{"compound": "hexagonal VSi₂", "space_group": "P6₂22, #180", "system": "interstitial B", "method": "DFT-r2SCAN", "ΔV_rel, 243-site supercell [Å^3]": 7.2, "shortest defect–Si distance [Å]": 1.96, "QTAIM charge of the B defect atom [e]": -2.64}
{"compound": "amorphous SiO₂ with 4.1×10¹⁴ OH/cm²", "system": "reaction [CHO2]* + Mo(CO)6 → [CHO2]Mo(CO)5* + CO at a full inhibitor layer of HCOOH (bound by HCOOH + OH* → CHO2* + H2O; 4.1 per nm²), at a gas pressure of 10 Pa, in a 1.45 nm² simulation cell", "method": "transition-state theory on ωB97M-V//r2SCAN+rVV10", "remark": "not checked against measurements; from a constrained structure, not a true saddle; one patch of a glass that a learned potential made; the slab has a lower form; with estimated vibrations", "Arrhenius activation energy for reaction from the adsorbed state (250 °C) [eV]": 1.33, "log10[k(250 °C)/s⁻¹] for the adsorbed precursor state reacting": 0.1, "log kb (base 10, backward reaction, s⁻¹) at 250 °C": 6.6, "log10 of the reaction probability per surface collision at 250 °C": -11.9}
{"compound": "oxygen solute at the Σ11[11̄0](113) symmetrical tilt grain boundary in face-centered cubic aluminum", "system": "areal solute density 1/0.93 nm⁻²", "method": "DFT-PBEsol", "remark": "only its sign in r2SCAN was checked against measurements", "Rice-Wang ΔW_sep per solute, most favorable free-surface site on either side of the fracture (< 0 embrittling) [eV]": -0.39}
{"compound": "NH₂- and NH-covered beta-phase Si₃N₄(0001) (6.0 and 6.0 per nm², respectively)", "system": "Cl atom (bonded to Zr) of intact adsorbed ZrCl4, adsorbed at a surface density of 0.67 × 10¹⁴ per cm²", "method": "HSE06 ΔSCF on r2SCAN+rVV10 geometries", "remark": "its lab check passed, but had no case like this; less sure, as electrons probably drifted into a level that the hole pulls down", "BE(Cl 2p3/2) relative to E_vac of the surface prior to adsorption (single-line experimental calibration) [eV]": 202.93}
{"compound": "hydroxylated wurtzite ZnO(0001), with 5.6 bridging OH per nm²", "system": "surface Zn atom (bonded to 5 O; 1.1 Å below the adsorbate-free surface's top heavy atom; one of 2 alike) beside intact adsorbed MeOH, coverage 0.92 per nm²", "method": "r2SCAN on r2SCAN+rVV10 geometries", "remark": "the slab has an unscreened polarization field; a bond of the surface opens", "atoms-in-molecules (AIM) charge on Zn in the ground state [e]": 1.36, "Bader charge on core-ionised Zn, counting the hole's positive charge [e]": 1.93, "spread of the Zn 2p3/2 initial-state shifts across like atoms (highest minus lowest) [eV]": 0.06}
{"compound": "amorphous InGaZnO₄ with a low mass density of 5.53 g cm⁻³", "system": "O atom (bonded to 2 In and 1 Ga; 3.83 Å from the defect) at interstitial H (charge +1; as a hydroxyl; nearest metals Ga at 2.3 Å, Zn at 2.6 Å, Zn at 2.7 Å, Ga at 2.9 Å and In at 3.1 Å)", "method": "HSE06 on r2SCAN geometries", "remark": "such values missed their lab check; a learned potential made the glass", "¹⁷O quadrupole coupling constant (C_Q) [MHz]": 5.14}
{"compound": "gas-phase reaction HfCp2Cl2 + NH3 → HfCpCl2(NH2) + CpH", "method": "ωB97M-V//PBE0-D3(BJ)", "remark": "not checked against measurements; the barrier from the reactants' complex may be much higher", "ΔH^‡ at 298 K for one step, referenced to isolated reactants [kJ mol⁻¹]": 131.1, "activation Gibbs energy ΔG‡ at 298 K and 1 bar for a single step, with separated reactants as the zero of energy [kJ mol⁻¹]": 174, "activation Gibbs energy ΔG‡ at 500 K and 1 bar for a single step, with separated reactants as the zero of energy [kJ mol⁻¹]": 205, "activation Gibbs energy ΔG‡ at 700 K and 1 bar for a single step, with separated reactants as the zero of energy [kJ mol⁻¹]": 235}
{"compound": "2H-MoS₂", "space_group": "P6₃/mmc, #194", "system": "Mo-site Au, each chemical potential set to the energy per atom of the pure element", "method": "DFT-HSE06", "remark": "a lower state may be missing; a hybrid suits this metal reservoir poorly; not checked against measurements", "formation energy at the VBM for charge state -2 [eV]": 9.37}
{"compound": "Zn(C₂H₅) adsorbed on the Ir(111) surface", "method": "r2SCAN+rVV10//rev-vdW-DF2", "remark": "the same calculation in rev-vdW-DF2 missed its lab check", "formation energy relative to Zn(s), CH₄(g) and H₂(g) [eV]": 0.45}
{"compound": "CH₂C* → CH₂* + C* step on the Al-terminated (001) facet of θ-CuAl₂", "method": "r2SCAN+rVV10//rev-vdW-DF2", "remark": "the same calculation in rev-vdW-DF2 missed its lab check", "Ea from the adsorbed reactant [eV]": 1.90}
{"compound": "wurtzite GaN", "system": "interstitial Ni, charge +1, spin 1/2, about Cs symmetry, nucleus: Ga with 4 N at 1.89 to 2.05 Å and 1 Ni at 2.42 Å, 2.42 Å from the atom with the most spin", "method": "DD-PBE0 on HSE06 geometries", "⁶⁹Ga nuclear quadrupole coupling eQV_zz/h [MHz]": -26.5, "Voronoi spin population of the atom [electrons]": -0.003}
{"compound": "gas-phase dissociative ionization e⁻ + GaCl2(NMe2) → GaCl2⁺ + NMe2 + 2 e⁻", "method": "B2GP-PLYP-D3(BJ)//ωB97X-D3(BJ)", "remark": "not checked against measurements", "minimum energy thermochemically required for the reaction at 0 K [eV]": 11.35}
{"compound": "fluorine-passivated Si(100)-2×1 surface with one fluorine atom on each dimer atom", "system": "etch step (*Ge)2(*GeF)SiF + HF(g) → (*Ge)(*GeF)SiF2 + *GeH (HF breaking the Si-Ge back bond; Ge in place of three of the site's Si neighbours), 1.18 nm² supercell", "method": "HSE06-D3(BJ)//r2SCAN+rVV10 with a ωB97M-V cluster correction", "remark": "r2SCAN+rVV10 missed its lab check on barriers", "barrier height ΔE‡ above the adsorbed pre-reaction complex [eV]": 1.62, "transition-state energy minus the sum of the isolated reactant energies [eV]": 1.28, "Ea (reverse) [eV]": 1.91}
{"compound": "silicon-doped Pca2_1 ZrO₂ (6.25% of cation sites) with the dopants filling neighbouring cation planes perpendicular to the polar c axis successively", "system": "cell and ions relaxed to zero stress, Zr₃₀Si₂O₆₄ cell, single-domain state, 1 along the long axis, 3 along P measured from the fluorite phase", "method": "r2SCAN+rVV10", "piezoelectric tensor component e33 at fixed internal coordinates [C m⁻²]": 0.58, "piezoelectric tensor component e33, internal-displacement contribution [C m⁻²]": -2.14, "C33 at fixed internal atomic coordinates [GPa]": 430}
{"compound": "fcc Rh(111) with an ordered adlayer of one O atom per primitive surface cell", "system": "primitive surface cell", "method": "DFT-r2SCAN", "remark": "not checked against measurements; the layer's order was imposed; the layer has no moiré or disorder to scatter from", "fraction of electron reflection that is interband": 0.35}
{"compound": "4H-SiC", "system": "vacant C site complexed with Si-site Ge, 4H polytype, charge +1, spin 1/2, on the hexagonal site of Si and the quasi-cubic site of C, about Cs symmetry, nucleus: C with 4 Si at 1.85 to 1.91 Å, 3.74 Å from the atom with the most spin, mean of 2 alike", "method": "DFT-HSE06", "¹³C hyperfine tensor eigenvalue with the smallest absolute value [MHz]": 14.8, "¹³C hyperfine tensor eigenvalue with the second-largest absolute value [MHz]": 15.0, "A(¹³C) principal value (largest in magnitude) [MHz]": 22.5, "core spin-polarisation contribution to the ¹³C Fermi contact term [MHz]": -2.14}